According to PET-OMat-S+D3(BJ) (machine-learned potential), Ga8Te4Se3S (P3m1) (remark: doubtful: the cell and its end members may not have kept one structure) has a Ga2TeSe–Ga2TeS mixing energy (P-6m2 endmembers as reference) of 1.511 meV/atom.